First-principles data

* BaPbOsO6 (barium lead osmium oxide) (P312, trigonal), neutral Pb self-interstitial (Pb_i), 27-site supercell: mBEEF calculated HOMO-LUMO energy gap ΔEHL 0.300 eV
* BBaF3O (P21/c, monoclinic), S-for-F substitution (S_F) (site 1 of 3), on 1 of 24 sublattice sites: DFT-HSE06 substitutional energy 6.03 eV
* Hf5Fe4Zn intermetallic (P4/mmm, tetragonal), (110) surface, film thickness 6.6 Å: DFT-PBEsol magnetization M 0.17 Bohr magnetons per atom
* Ba3ZrTi2O9 (barium zirconium titanium oxide) (P-3m1, trigonal), neutral interstitial F (F_i), 30 atoms per supercell, pure elements as reference: optB86b-vdW (remark: doubtful: it includes the strain energy of another functional's geometry) formation energy 1.58 eV
* Y4CoPd (C2/c), (010) surface, 13.1 Å film: r2SCAN+rVV10 density of states N(E) averaged over approximately EF ± 0.2 eV 1.121 states/eV per atom
* Sc5S6 (scandium sulfide) (C2/m, monoclinic): GAM density of states N(E) averaged over approximately EF ± 0.4 eV 0.446 states/eV per atom
* Cu4Ag2Al9 intermetallic (C2, monoclinic): DFT-PBEsol atomic volume 14.6 Å3/atom
* TiMoC (titanium molybdenum carbide), (110) film, thickness ≈ 8 Å, Zr substituted for the outermost Ti: DFT-HSE06 (remark: doubtful) workfunction 2.90 eV
* Mo2S2SeTe (P-6m2, hexagonal), neutral Se-site vacancy (V_Se), 36-site supercell: rVV10 total magnetization of the cell 0.091 μ_B, maximum site-projected spin moment 0.024 μ_B
* WMo2Ge6 (tungsten molybdenum germanide) (Fmmm, orthorhombic), (001) surface, film thickness 14.0 Å: MS1 (remark: doubtful: it includes the strain energy of another functional's geometry) specific surface energy 1.95 J m-2
* Zr2NiGe2 (zirconium nickel germanide) (C2/m, monoclinic), Pd-for-Ni substitution (Pd_Ni), on 1 of 6 sublattice sites: MACE-MPA-0 (machine-learned potential) substitutional energy 0.00 eV
* Ti4Co3IrRh4 (P2/c): DFT-HSE06 calculated energy band gap 0.00 eV
* ZnCd5S5Se (P2): r2SCAN+D3(BJ)-ATM directionally averaged hole effective mass (harmonic mean) 0.370 m0, ΔE_mix vs. C222 Zn6S5Se and C222 Cd6S5Se 5.068 meV atom⁻¹
* NbSiSe (P4/nmm): r2SCAN+D3(BJ) a-axis length 3.421 angstrom, cell parameter along the c axis 9.335 angstrom
* Pb4SeTe3 (Pmmm, orthorhombic), neutral Pb-site vacancy (V_Pb) (site 3 of 3), 32-site supercell: RS-DDH maximum site-projected spin moment 0.205 μ_B
* CaY2Ru intermetallic (P4/mmm, tetragonal), (110) surface, film thickness 7.2 Å: DFT-r2SCAN workfunction 3.18 eV